We ran r²SCAN on W₂Ti₃Si₃ (P6₃/mcm) and found that its formation energy from the elements is -0.59 eV/atom.

We ran r2SCAN+rVV10 on TlNaF₄ (I4₁/amd) and found that its formation energy from the elements is -2.42 eV/atom.

When Nb₂CsO₄ (P4/mmm) is calculated with r²SCAN, the formation energy from the elements is -2.44 eV/atom.

We ran r²SCAN on Rb2MgMn2ZnAs4 (C222) and found that its formation energy from the elements is -0.59 eV/atom.

When MoAlLa₂O₆ (P2₁/c) is calculated with r2SCAN+U, the formation energy from the elements is -3.30 eV/atom.

We ran r2SCAN+D4 on graphite (carbon) (P6₃/mmc) and found that its formation energy from the elements is 0.00 eV/atom. When C (diamond, Fd-3m) is measured, the formation enthalpy is 1.88 kJ/mol (298 K).

When Cs₂Sb₃As₃Te (P1̄) is calculated with r2SCAN+rVV10, the formation energy from the elements is -0.34 eV/atom.

We ran r²SCAN on Ba₄NaSiS₄ (C2) and found that its formation energy from the elements is -1.93 eV/atom.

We ran r2SCAN+U+rVV10 on Cu₇La₁₀O₂₂ (Cmmm) and found that its formation energy from the elements is -2.70 eV/atom.

We ran r²SCAN on Co47Si23BH (Pm) and found that its formation energy from the elements is -0.28 eV/atom.

We ran r2SCANh on Mo₆LiNa₃Se₈ (P1̄) and found that its formation energy from the elements is -0.91 eV/atom.

We ran r2SCAN+rVV10 on NbSiSe₃ (R3̄) and found that its formation energy from the elements is -0.65 eV/atom.

We ran r²SCAN on Ba₂P₂S₆ (barium hexathiohypodiphosphate) (P2₁/c) and found that its formation energy from the elements is -1.39 eV/atom.

When VAg₂CsS₄ (Ama2) is calculated with r2SCAN+rVV10, the formation energy from the elements is -0.82 eV/atom.

When Ho₂O₃ (holmium oxide) (C2/m) is calculated with r²SCAN, the formation energy from the elements is -3.92 eV/atom. As measured, Ho2O3 (Ia-3) has a formation enthalpy of -449.6 kcal/mol, or -3.899 eV/atom (298 K).

When Sc₃RbO₅ (R32) is calculated with r²SCAN, the formation energy from the elements is -3.41 eV/atom.